First-principles data

BaSrNi2Si2 (P4mm), on the lattice of BaCaNi2Si2 by HSE => density of states within about 0.2 eV of the Fermi energy 0.484 states/eV per atom
La$_2$AgIn$_3$ (P3m1, no. 156), under 1.5 GPa by r²SCAN => density of states within about 0.2 eV of the Fermi energy 0.158 states/eV per atom
TiPdAu (I4mm), -1.5% biaxial strain in the (110) plane by HSEsol => density of states within about 0.2 eV of the Fermi energy 0.323 states/eV per atom, average v$_F$ 5.390 10⁵ m/s, strain energy 9.226 meV/atom, ⟨σ$_∥$⟩ (tension positive) -6.698 GPa
CaPt$_2$B$_2$C (I4/mmm, no. 139) by HSE => density of states within about 0.2 eV of the Fermi energy 0.116 states/eV per atom
Hf$_2$ZrSe$_2$Te$_4$ (P3m1, no. 156), uniaxial ε_[11$\bar{2}$0] = +1.6%, ε$_⊥$ = 0 by DFT-LDA => density of states within about 0.2 eV of the Fermi energy 0.227 states/eV per atom
Heusler MnRh$_2$Sn by HSE => density of states within about 0.2 eV of the Fermi energy 0.243 states/eV per atom, spin polarization P close to the Fermi level 72.06 %, maximum atom-resolved spin moment 4.303 μB
TiNbCuAl$_3$ (R3m, no. 160) by GGA-PBEsol => density of states within about 0.2 eV of the Fermi energy 0.630 states/eV per atom, Voigt–Reuss–Hill shear modulus 109.0 GPa, Young's modulus E in the Hill approximation 261.3 GPa, second-order elastic constant C$_{11}$ 285.8 GPa, second-order elastic constant C$_{12}$ 61.61 GPa, second-order elastic constant C$_{13}$ 77.31 GPa
Ta$_2$Mo$_3$VC$_3$ (P3m1, no. 156) by r²SCAN+D3(BJ) => density of states within about 0.2 eV of the Fermi energy 0.430 states/eV per atom
CsVP$_2$ (Fd$\bar{3}$m, no. 227) by r²SCAN => density of states within about 0.2 eV of the Fermi energy 0.433 states/eV per atom
Ag$_3$Ga (Pm$\bar{3}$m, no. 221) by WC+SOC => density of states within about 0.2 eV of the Fermi energy 0.320 states/eV per atom, average v$_F$ 11.18 10⁵ m/s
NbMo$_2$Se$_2$Te$_4$ (P3m1, no. 156) by r²SCAN => density of states within about 0.2 eV of the Fermi energy 0.497 states/eV per atom
hcp strontium by HSE => density of states within about 0.2 eV of the Fermi energy 0.992 states/eV per atom, average v$_F$ 4.354 10⁵ m/s
TaWRu$_3$ (Cmcm, no. 63) by MS-PBEl => density of states within about 0.2 eV of the Fermi energy 0.668 states/eV per atom
La$_2$NiZnC (P4/mmm, no. 123) by r²SCAN+rVV10 => density of states within about 0.2 eV of the Fermi energy 0.801 states/eV per atom
Ba2PtAu (Amm2) by r²SCAN => density of states within about 0.2 eV of the Fermi energy 0.544 states/eV per atom, average v$_F$ 5.216 10⁵ m/s
HfWRuC (P$\bar{6}$m2, no. 187) by DFT-LDA => density of states within about 0.2 eV of the Fermi energy 0.480 states/eV per atom